Computed values

[r2SCAN+D3(BJ)] monoclinic Sn2Pt2SbS7 [Cm, monoclinic], dopants on nearby sites: shortest Sb–Sb distance = 2.872 Å